Simulation summary

PET-OMat-S (machine-learned potential) gives a (010)-oriented surface of NiIrGe2 (#11) (7.2 Å thin film) a surface energy of 1.41 J/m2.